Computed values

An O atom (bonded to 2 In, 1 Ga and 1 Zn; 2.99 Å from the defect) at an O vacancy with two H 2.2 and 4.7 Å away (charge +2; as one H on metal and a hydroxyl; the missing O was bonded to 2 In, 1 Ga and 1 Zn; the metals nearest to the vacant site are Zn at 2.0 Å, Ga at 2.1 Å, In at 2.5 Å, In at 2.9 Å and Ga at 3.2 Å) in amorphous In-Ga-Zn oxide (In:Ga:Zn = 1:2:1) was studied in HSE06 on r2SCAN geometries (remark: such values missed their lab check; a learned potential made the glass), where its ¹⁷O NMR quadrupolar coupling parameter C_Q equals 2.23 MHz.
Within r2SCAN ΔSCF on r2SCAN+rVV10 geometries, a surface Al atom (bonded to 3 N, and to F of the adsorbate; level with the adsorbate-free surface's top heavy atom; one of 4 alike) beside reacted MoF6 (split into F4Mo (on Al and N) and 2 × F (on Al)) on pristine AlN(101̄0) (coverage 1.08 per nm²) (remark: its lab check passed, but had no case like this; other products may be lower) is found to have an Al 2p3/2 CLS relative to the substrate component of 0.57 eV, an initial-state part of BE(Al 2p3/2) − BE(substrate Al 2p3/2) of 0.27 eV and a final-state term of ΔE_B(Al 2p3/2) relative to the substrate peak of 0.30 eV.
An O atom (bonded to 1 Ga and 2 Zn; 2.41 Å from the defect) at interstitial H (charge -1; as H on metal; nearest metals Ga at 1.7 Å, Zn at 1.8 Å, Zn at 2.3 Å, Ga at 2.4 Å and Ga at 3.5 Å) in amorphous oxide with a metal composition of In:Ga:Zn = 1:1:2 was studied in r²SCAN (remark: such values missed their lab check; a learned potential made the glass; usually not the lowest form at this charge), where its ¹⁷O NMR quadrupolar coupling parameter C_Q equals 3.42 MHz and its η (EFG) equals 0.80.
Si–N bond cleavage in the silicon nitride cluster model Si(NHSiH₃)F₂-NHSiH₃ by two HF molecules in aqueous solution (3 further explicit waters, etchant at 1 mol/L, its parts already together, associative path) was studied in PBE0-D3(BJ)/SMD//B3LYP-D4 (remark: this method missed its lab check), where its free energy ΔG of the fifth activated complex (2 hydrogen transfers) relative to the separate reactants at 25 °C equals -28.4 kJ/mol, its relative Gibbs energy of intermediate 5 (adduct, 25 °C, separated reactants = 0) equals -49.0 kJ/mol, its G(TS6, Si-N breaking) − G(separated reactants) at 25 °C equals -7.2 kJ/mol and its Gibbs free energy of the product complex relative to the separated reactants at 25 °C equals -69.4 kJ/mol.
Ni on Nb's site in B-Nb2O5 (C2/c) was studied in r²SCAN (remark: this charge state isn't settled), where its nearest-neighbor Ni-O distance (charge state +5) equals 1.77 Å, its Ni off-site displacement, q = +5 equals 0.53 Å, its nearest-neighbor Ni-O distance (charge state +4) equals 1.77 Å, its Ni off-site displacement, q = +4 equals 0.57 Å, its nearest-neighbor Ni-O distance (charge state +3) equals 1.80 Å and its Ni off-site displacement, q = +3 equals 0.52 Å.
Within rev-vdW-DF2, an ordered monolayer of the carboxylic acid C7H5F9O2 (R-COOH → RCOO* + ½ H2, R = 1H,1H,2H,2H-perfluorohexyl) on bare Rh(111) (3.22 molecules per nm², 2 per cell) (remark: not checked against measurements) is found to have an energy change per molecule on reaction of the gas with the uncoated surface (negative if energy is released) of -1.25 eV, a grafting energy per unit area from the vapour onto the ungrafted surface (negative = favourable) of -4.0 eV/nm² and a bare-surface work function Φ_0 of 5.46 eV.
Within harmonic transition-state theory on rev-vdW-DF2, the reaction MoCp2Cl2* → MoCp2Cl* + Cl* on Mo(110) precovered with 11.4 O per nm² (1.75 nm² cell) (remark: this method missed its lab check on clean surfaces' barriers; the layer has a lower arrangement that the search missed; the barrier may be far too high, as the path may not begin at the reactant's lowest pose; the layer rearranges into a higher form than its reference, and a lower one may exist; no saddle was found on the path; may be too fast, as any rise to the separated fragments isn't counted) is found to have a base-10 logarithm of the forward reaction rate constant in s⁻¹ at 200 °C of 7.4, a base-10 logarithm of the forward reaction rate constant in s⁻¹ at 300 °C of 8.6 and a base-10 logarithm of the forward reaction rate constant in s⁻¹ at 400 °C of 9.5.
InMe3 adsorbed on bare amorphous Al2O3 (coverage 0.90 per nm², reacted: split into InC2H6 (on O) and CH3 (on Al), 1 In-C bond opened) was studied in r2SCAN+rVV10 (remark: not checked against measurements; one small patch, and a learned potential made the glass; other products may be lower), where its ΔE_ads, reactive, from the gas phase (exothermic < 0) equals -2.36 eV.